Simulation summary

With MACE-MPA-0 (machine-learned potential), we obtain for BaSrScBiO6 (space group #146) (remark: doubtful: the cell and its end members may not have kept one structure) an energy of mixing ΔE_mix (reference states: Ba2ScBiO6 and Sr2ScBiO6, both in space group R-3) of 9.146 meV/atom.